First-principles data

rhombohedral lead zirconium titanium oxide Pb2ZrTiO6 (R3m), Be_Pb defect, at the 3a Wyckoff position with 9 O nearest neighbours, average distance 2.77 Å / r²SCAN (remark: this charge state isn't settled) / shortest Be–O separation, defect charge +3 1.63 Å / Δr(Be) from the lattice site, q = +3 1.09 Å / shortest Be–O separation, defect charge 0 1.56 Å / Δr(Be) from the lattice site, q = 0 1.45 Å